HSE06 on r2SCAN geometries predicts that an O atom (bonded to 3 In; 3.94 Å from the defect) at interstitial H (charge -1; as H on metal; nearest metals In at 1.8 Å, Ga at 2.7 Å, Zn at 2.9 Å, Ga at 2.9 Å and In at 2.9 Å) in amorphous InGaZnO4 (cooled at 3 K/ps) (remark: such values missed their lab check; a learned potential made the glass; usually not the lowest form at this charge; includes a lasting rearrangement of the glass) has an oxygen-17 quadrupolar coupling C_Q of 5.67 MHz.